Simulation summary

## VMoN2 (P-3m1), (10-10) surface, 9.6 Å film
DFT (r2SCAN) results
work function Φ: 4.29 eV